Relaxed structures from a DFT study of CH4 adsorbed on bare tetragonal W2N(001), of the β-Mo2N type

They can include metastable forms and reference structures, such as a clean host or a free molecule. Learned potentials proposed many of the starting structures, and made any amorphous part.

A slab (1 C, 4 H, 32 N and 64 W atoms), relaxed in r2SCAN+rVV10 with the first 48 atoms held:
101
Lattice="12.1025 0 0 0 12.1025 0 0 0 23" pbc="T T F"
W 3.026 0 5
W 9.077 0 5
W 0 3.026 5
W 6.051 3.026 5
W 3.026 6.051 5
W 9.077 6.051 5
W 0 9.077 5
W 6.051 9.077 5
N 4.538 1.513 5.143
N 10.59 1.513 5.143
N 1.513 4.538 5.143
N 7.564 4.538 5.143
N 4.538 7.564 5.143
N 10.59 7.564 5.143
N 1.513 10.59 5.143
N 7.564 10.59 5.143
W 0 0 5.286
W 6.051 0 5.286
W 3.026 3.026 5.286
W 9.077 3.026 5.286
W 0 6.051 5.286
W 6.051 6.051 5.286
W 3.026 9.077 5.286
W 9.077 9.077 5.286
W 1.513 1.513 6.96
W 7.564 1.513 6.96
W 4.538 4.538 6.96
W 10.59 4.538 6.96
W 1.513 7.564 6.96
W 7.564 7.564 6.96
W 4.538 10.59 6.96
W 10.59 10.59 6.96
N 3.026 0 7.103
N 9.077 0 7.103
N 0 3.026 7.103
N 6.051 3.026 7.103
N 3.026 6.051 7.103
N 9.077 6.051 7.103
N 0 9.077 7.103
N 6.051 9.077 7.103
W 4.538 1.513 7.246
W 10.59 1.513 7.246
W 1.513 4.538 7.246
W 7.564 4.538 7.246
W 4.538 7.564 7.246
W 10.59 7.564 7.246
W 1.513 10.59 7.246
W 7.564 10.59 7.246
W 0.004 0.005 9.139
W 6.048 -0.001 9.142
N 1.512 1.514 9.057
N 7.564 1.512 9.075
W 3.021 3.022 9.139
W 9.08 3.027 9.142
N 4.535 4.534 9.076
N 10.592 4.537 9.078
W -0.001 6.048 9.143
W 6.047 6.047 9.146
N 1.513 7.564 9.075
N 7.564 7.564 9.079
W 3.026 9.08 9.142
W 9.081 9.081 9.146
N 4.537 10.591 9.078
N 10.594 10.594 9.076
W 3.02 0.005 9.348
W 9.076 -0.001 9.343
W 6.054 3.027 9.343
W 3.026 6.052 9.343
W 9.076 6.052 9.345
W 6.052 9.076 9.345
W 12.101 9.074 9.343
W 0.006 3.02 9.351
W 4.548 1.523 10.981
W 10.578 1.503 10.98
W 1.523 4.549 10.98
W 7.569 4.538 10.983
W 4.537 7.57 10.983
W 10.591 7.559 10.983
W 1.503 10.58 10.981
W 7.558 10.592 10.983
W 1.521 1.504 11.098
W 7.565 1.514 11.081
W 10.594 4.535 11.085
W 4.561 4.559 11.084
W 1.512 7.563 11.081
W 7.564 7.564 11.084
W 4.535 10.594 11.084
W 10.57 10.567 11.084
N 3.034 3.037 11.332
N 12.091 12.094 11.332
N 6.051 0.002 11.353
N 9.076 3.026 11.355
N 0 6.052 11.355
N 6.06 6.061 11.365
N 3.024 9.077 11.353
N 9.067 9.068 11.365
H 2.068 0.991 13.231
H 0.724 2.24 13.465
C 1.45 1.578 13.942
H 2.142 2.177 14.529
H 0.918 0.851 14.552

A slab (1 C, 4 H, 32 N and 64 W atoms), relaxed in r2SCAN+rVV10 with the first 48 atoms held:
101
Lattice="12.1025 0 0 0 12.1025 0 0 0 23" pbc="T T F"
W 3.026 0 5
W 9.077 0 5
W 0 3.026 5
W 6.051 3.026 5
W 3.026 6.051 5
W 9.077 6.051 5
W 0 9.077 5
W 6.051 9.077 5
N 4.538 1.513 5.143
N 10.59 1.513 5.143
N 1.513 4.538 5.143
N 7.564 4.538 5.143
N 4.538 7.564 5.143
N 10.59 7.564 5.143
N 1.513 10.59 5.143
N 7.564 10.59 5.143
W 0 0 5.286
W 6.051 0 5.286
W 3.026 3.026 5.286
W 9.077 3.026 5.286
W 0 6.051 5.286
W 6.051 6.051 5.286
W 3.026 9.077 5.286
W 9.077 9.077 5.286
W 1.513 1.513 6.96
W 7.564 1.513 6.96
W 4.538 4.538 6.96
W 10.59 4.538 6.96
W 1.513 7.564 6.96
W 7.564 7.564 6.96
W 4.538 10.59 6.96
W 10.59 10.59 6.96
N 3.026 0 7.103
N 9.077 0 7.103
N 0 3.026 7.103
N 6.051 3.026 7.103
N 3.026 6.051 7.103
N 9.077 6.051 7.103
N 0 9.077 7.103
N 6.051 9.077 7.103
W 4.538 1.513 7.246
W 10.59 1.513 7.246
W 1.513 4.538 7.246
W 7.564 4.538 7.246
W 4.538 7.564 7.246
W 10.59 7.564 7.246
W 1.513 10.59 7.246
W 7.564 10.59 7.246
W 0.003 0.001 9.142
N 1.515 1.511 9.078
N 7.56 1.509 9.076
W 3.025 3.022 9.142
W 9.073 3.022 9.146
N 4.538 4.538 9.075
N 10.589 4.538 9.079
W 0.004 6.055 9.147
W 6.052 6.054 9.142
N 1.516 7.568 9.076
N 7.562 7.566 9.078
W 3.029 9.08 9.138
W 9.073 9.076 9.142
N 4.539 10.588 9.058
N 10.589 10.59 9.075
W 6.047 12.098 9.139
W 9.079 0.001 9.343
W -0.001 3.027 9.345
W 6.053 3.028 9.343
W 3.025 6.05 9.343
W 9.078 6.051 9.345
W 12.101 9.076 9.343
W 3.031 12.097 9.349
W 6.045 9.082 9.351
W 4.548 1.524 10.98
W 10.595 1.512 10.983
W 1.515 4.533 10.983
W 7.563 4.544 10.983
W 4.528 7.552 10.98
W 10.585 7.565 10.983
W 1.502 10.579 10.98
W 7.576 10.6 10.98
W 1.516 1.509 11.084
W 7.584 1.534 11.084
W 4.539 4.539 11.082
W 10.591 4.539 11.084
W 1.492 7.544 11.084
W 7.56 7.568 11.084
W 4.534 10.594 11.097
W 10.59 10.59 11.081
N 6.062 0.009 11.333
N 3.017 9.067 11.332
N 0 -0.001 11.354
N 3.027 3.027 11.354
N 9.086 3.035 11.363
N 12.094 6.043 11.366
N 6.051 6.051 11.355
N 9.078 9.077 11.353
H 3.951 11.173 13.266
H 5.247 9.864 13.388
C 4.569 10.536 13.926
H 3.885 9.933 14.518
H 5.167 11.204 14.542

A slab (1 C, 4 H, 32 N and 64 W atoms), relaxed in r2SCAN+rVV10 with the first 48 atoms held:
101
Lattice="12.1025 0 0 0 12.1025 0 0 0 23" pbc="T T F"
W 3.026 0 5
W 9.077 0 5
W 0 3.026 5
W 6.051 3.026 5
W 3.026 6.051 5
W 9.077 6.051 5
W 0 9.077 5
W 6.051 9.077 5
N 4.538 1.513 5.143
N 10.59 1.513 5.143
N 1.513 4.538 5.143
N 7.564 4.538 5.143
N 4.538 7.564 5.143
N 10.59 7.564 5.143
N 1.513 10.59 5.143
N 7.564 10.59 5.143
W 0 0 5.286
W 6.051 0 5.286
W 3.026 3.026 5.286
W 9.077 3.026 5.286
W 0 6.051 5.286
W 6.051 6.051 5.286
W 3.026 9.077 5.286
W 9.077 9.077 5.286
W 1.513 1.513 6.96
W 7.564 1.513 6.96
W 4.538 4.538 6.96
W 10.59 4.538 6.96
W 1.513 7.564 6.96
W 7.564 7.564 6.96
W 4.538 10.59 6.96
W 10.59 10.59 6.96
N 3.026 0 7.103
N 9.077 0 7.103
N 0 3.026 7.103
N 6.051 3.026 7.103
N 3.026 6.051 7.103
N 9.077 6.051 7.103
N 0 9.077 7.103
N 6.051 9.077 7.103
W 4.538 1.513 7.246
W 10.59 1.513 7.246
W 1.513 4.538 7.246
W 7.564 4.538 7.246
W 4.538 7.564 7.246
W 10.59 7.564 7.246
W 1.513 10.59 7.246
W 7.564 10.59 7.246
W 0.004 0.004 9.146
W 6.052 0.003 9.142
N 1.519 1.518 9.078
N 7.563 1.515 9.078
W 3.032 3.031 9.142
W 9.074 3.024 9.143
N 4.542 4.54 9.057
N 10.59 4.539 9.075
W 6.049 6.048 9.134
W 0.004 6.051 9.141
N 1.515 7.563 9.078
N 7.561 7.561 9.075
W 3.025 9.073 9.143
W 9.072 9.072 9.146
N 4.539 10.59 9.075
N 10.59 10.59 9.079
W 9.078 -0.001 9.345
W 12.099 3.023 9.343
W 3.028 6.044 9.348
W 9.078 6.051 9.342
W -0.001 9.078 9.345
W 6.053 9.079 9.342
W 3.024 12.101 9.343
W 6.043 3.029 9.351
W 4.53 1.5 10.981
W 10.585 1.514 10.983
W 1.5 4.531 10.981
W 7.572 4.551 10.979
W 4.551 7.571 10.98
W 10.596 7.562 10.983
W 1.515 10.585 10.983
W 7.563 10.596 10.983
W 1.49 1.492 11.085
W 7.56 1.517 11.084
W 4.521 4.538 11.098
W 10.584 4.536 11.081
W 1.517 7.56 11.084
W 7.585 7.587 11.083
W 4.537 10.586 11.082
W 10.59 10.589 11.084
N 3.011 3.009 11.336
N 6.058 6.055 11.325
N 9.076 3.025 11.356
N 12.1 6.048 11.352
N 3.026 9.075 11.354
N 9.086 9.085 11.364
N 6.05 12.1 11.354
N 12.092 12.092 11.366
H 3.933 5.005 13.22
H 5.397 3.903 13.482
C 4.594 4.482 13.943
H 3.958 3.81 14.514
H 5.03 5.26 14.565

A slab (1 C, 4 H, 32 N and 64 W atoms), relaxed in rev-vdW-DF2 with the first 48 atoms held:
101
Lattice="12.1522 0 0 0 12.1522 0 0 0 23.0943" pbc="T T F"
W 3.038 0 5.02
W 9.114 0 5.02
W 0 3.038 5.02
W 6.076 3.038 5.02
W 3.038 6.076 5.02
W 9.114 6.076 5.02
W 0 9.114 5.02
W 6.076 9.114 5.02
N 4.557 1.519 5.164
N 10.633 1.519 5.164
N 1.519 4.557 5.164
N 7.595 4.557 5.164
N 4.557 7.595 5.164
N 10.633 7.595 5.164
N 1.519 10.633 5.164
N 7.595 10.633 5.164
W 0 0 5.308
W 6.076 0 5.308
W 3.038 3.038 5.308
W 9.114 3.038 5.308
W 0 6.076 5.308
W 6.076 6.076 5.308
W 3.038 9.114 5.308
W 9.114 9.114 5.308
W 1.519 1.519 6.989
W 7.595 1.519 6.989
W 4.557 4.557 6.989
W 10.633 4.557 6.989
W 1.519 7.595 6.989
W 7.595 7.595 6.989
W 4.557 10.633 6.989
W 10.633 10.633 6.989
N 3.038 0 7.132
N 9.114 0 7.132
N 0 3.038 7.132
N 6.076 3.038 7.132
N 3.038 6.076 7.132
N 9.114 6.076 7.132
N 0 9.114 7.132
N 6.076 9.114 7.132
W 4.557 1.519 7.276
W 10.633 1.519 7.276
W 1.519 4.557 7.276
W 7.595 4.557 7.276
W 4.557 7.595 7.276
W 10.633 7.595 7.276
W 1.519 10.633 7.276
W 7.595 10.633 7.276
N 1.52 1.518 9.121
N 7.593 1.517 9.118
N 4.557 4.557 9.118
N 10.633 4.557 9.122
N 1.522 7.598 9.119
N 7.594 7.596 9.12
N 4.558 10.634 9.109
N 10.633 10.633 9.118
W 0.002 0 9.182
W 6.075 -0.001 9.177
W 3.038 3.036 9.182
W 9.111 3.035 9.184
W 0.003 6.079 9.185
W 6.076 6.078 9.182
W 3.04 9.116 9.179
W 9.112 9.114 9.182
W 9.117 0.002 9.387
W -0.001 3.038 9.389
W 6.078 3.041 9.387
W 3.036 6.074 9.387
W 9.114 6.075 9.388
W 6.073 9.116 9.391
W 12.15 9.113 9.387
W 3.04 12.149 9.392
W 4.563 1.526 11.042
W 10.637 1.519 11.046
W 1.52 4.553 11.045
W 7.595 4.561 11.046
W 4.552 7.589 11.043
W 10.629 7.596 11.045
W 1.513 10.628 11.043
W 7.602 10.639 11.042
W 1.522 1.515 11.138
W 7.612 1.536 11.137
W 4.557 4.557 11.136
W 10.633 4.557 11.138
W 1.5 7.576 11.137
W 7.591 7.598 11.138
W 4.557 10.633 11.148
W 10.633 10.633 11.136
N -0.001 -0.001 11.394
N 6.084 0.008 11.371
N 3.038 3.038 11.394
N 9.121 3.045 11.402
N 6.075 6.076 11.394
N 12.144 6.068 11.403
N 3.027 9.103 11.372
N 9.114 9.114 11.393
H 4.096 10.139 13.397
H 5.335 11.457 13.734
C 4.638 10.73 14.169
H 5.194 10.012 14.783
H 3.88 11.258 14.759

A slab (1 C, 4 H, 32 N and 64 W atoms), relaxed in vdW-DF2 with the first 48 atoms held:
101
Lattice="12.4571 0 0 0 12.4571 0 0 0 23.6739" pbc="T T F"
W 3.115 0 5.146
W 9.343 0 5.146
W 0 3.115 5.146
W 6.228 3.115 5.146
W 3.115 6.228 5.146
W 9.343 6.228 5.146
W 0 9.343 5.146
W 6.228 9.343 5.146
N 4.671 1.557 5.294
N 10.9 1.557 5.294
N 1.557 4.671 5.294
N 7.786 4.671 5.294
N 4.671 7.786 5.294
N 10.9 7.786 5.294
N 1.557 10.9 5.294
N 7.786 10.9 5.294
W 0 0 5.441
W 6.228 0 5.441
W 3.115 3.115 5.441
W 9.343 3.115 5.441
W 0 6.228 5.441
W 6.228 6.228 5.441
W 3.115 9.343 5.441
W 9.343 9.343 5.441
W 1.557 1.557 7.164
W 7.786 1.557 7.164
W 4.671 4.671 7.164
W 10.9 4.671 7.164
W 1.557 7.786 7.164
W 7.786 7.786 7.164
W 4.671 10.9 7.164
W 10.9 10.9 7.164
N 3.115 0 7.311
N 9.343 0 7.311
N 0 3.115 7.311
N 6.228 3.115 7.311
N 3.115 6.228 7.311
N 9.343 6.228 7.311
N 0 9.343 7.311
N 6.228 9.343 7.311
W 4.671 1.557 7.458
W 10.9 1.557 7.458
W 1.557 4.671 7.458
W 7.786 4.671 7.458
W 4.671 7.786 7.458
W 10.9 7.786 7.458
W 1.557 10.9 7.458
W 7.786 10.9 7.458
W 3.113 3.112 9.346
W 3.11 9.339 9.347
W 9.341 9.342 9.345
W 0.001 0 9.419
W 6.23 0.001 9.423
N 1.562 1.561 9.362
N 7.789 1.561 9.361
W 9.341 3.113 9.35
N 4.664 4.665 9.361
N 10.893 4.664 9.361
W 0.001 6.229 9.421
W 6.229 6.229 9.419
N 1.561 7.789 9.361
N 7.789 7.79 9.361
N 4.664 10.893 9.361
N 10.894 10.893 9.361
W 3.12 0.005 9.68
W 9.345 0.001 9.68
W 0.005 3.12 9.681
W 6.229 3.116 9.68
W 3.114 6.227 9.681
W 9.349 6.233 9.68
W 6.234 9.349 9.679
W 12.456 9.343 9.68
W 4.609 1.627 11.334
W 10.836 1.624 11.331
W 1.624 4.606 11.335
W 7.852 4.608 11.331
W 4.606 7.851 11.328
W 10.834 7.852 11.335
W 1.622 10.834 11.328
W 7.856 10.838 11.333
W 1.469 1.467 11.442
W 7.705 1.477 11.441
W 4.768 4.767 11.442
W 10.992 4.764 11.442
W 1.469 7.697 11.442
W 7.696 7.697 11.442
W 4.763 10.992 11.437
W 10.996 10.997 11.442
N 3.117 3.118 11.588
N 9.348 3.119 11.595
N 3.119 9.347 11.596
N 9.346 9.346 11.588
N 6.237 0.008 11.745
N 0.004 0.003 11.754
N 0.002 6.231 11.752
N 6.232 6.233 11.754
H 4.395 10.65 14.141
H 5.649 11.806 14.684
C 4.896 11.09 15.012
H 5.37 10.289 15.578
H 4.148 11.593 15.622

A slab (32 N and 64 W atoms), relaxed in vdW-DF2 with the first 48 atoms held:
96
Lattice="12.4571 0 0 0 12.4571 0 0 0 23.6739" pbc="T T F"
W 3.115 0 5.146
W 9.343 0 5.146
W 0 3.115 5.146
W 6.228 3.115 5.146
W 3.115 6.228 5.146
W 9.343 6.228 5.146
W 0 9.343 5.146
W 6.228 9.343 5.146
N 4.671 1.557 5.294
N 10.9 1.557 5.294
N 1.557 4.671 5.294
N 7.786 4.671 5.294
N 4.671 7.786 5.294
N 10.9 7.786 5.294
N 1.557 10.9 5.294
N 7.786 10.9 5.294
W 0 0 5.441
W 6.228 0 5.441
W 3.115 3.115 5.441
W 9.343 3.115 5.441
W 0 6.228 5.441
W 6.228 6.228 5.441
W 3.115 9.343 5.441
W 9.343 9.343 5.441
W 1.557 1.557 7.164
W 7.786 1.557 7.164
W 4.671 4.671 7.164
W 10.9 4.671 7.164
W 1.557 7.786 7.164
W 7.786 7.786 7.164
W 4.671 10.9 7.164
W 10.9 10.9 7.164
N 3.115 0 7.311
N 9.343 0 7.311
N 0 3.115 7.311
N 6.228 3.115 7.311
N 3.115 6.228 7.311
N 9.343 6.228 7.311
N 0 9.343 7.311
N 6.228 9.343 7.311
W 4.671 1.557 7.458
W 10.9 1.557 7.458
W 1.557 4.671 7.458
W 7.786 4.671 7.458
W 4.671 7.786 7.458
W 10.9 7.786 7.458
W 1.557 10.9 7.458
W 7.786 10.9 7.458
W 3.115 3.115 9.347
W 9.344 3.115 9.349
W 3.115 9.343 9.348
W 9.343 9.343 9.346
W 0 0 9.42
W 6.229 0 9.421
N 1.561 1.562 9.362
N 7.791 1.563 9.362
N 4.665 4.665 9.361
N 10.894 4.665 9.361
W 0 6.229 9.421
W 6.228 6.228 9.42
N 1.563 7.791 9.362
N 7.791 7.79 9.362
N 4.665 10.894 9.36
N 10.893 10.894 9.361
W 3.117 0.004 9.681
W 9.342 0.001 9.68
W 0.004 3.118 9.681
W 6.229 3.113 9.68
W 3.114 6.229 9.681
W 9.347 6.233 9.68
W 0 9.342 9.68
W 6.232 9.346 9.68
W 4.606 1.623 11.334
W 10.834 1.624 11.331
W 1.623 4.605 11.335
W 7.852 4.606 11.331
W 4.606 7.851 11.331
W 10.834 7.852 11.334
W 1.623 10.834 11.331
W 7.851 10.835 11.333
W 1.467 1.468 11.442
W 7.696 1.467 11.442
W 4.766 4.766 11.442
W 10.993 4.764 11.442
W 1.467 7.696 11.443
W 7.696 7.696 11.442
W 4.764 10.992 11.441
W 10.995 10.995 11.442
N 3.117 3.116 11.59
N 9.343 3.115 11.591
N 3.114 9.342 11.591
N 9.345 9.345 11.589
N 0.002 0.003 11.753
N 6.229 0.001 11.755
N 0.001 6.23 11.754
N 6.232 6.231 11.753
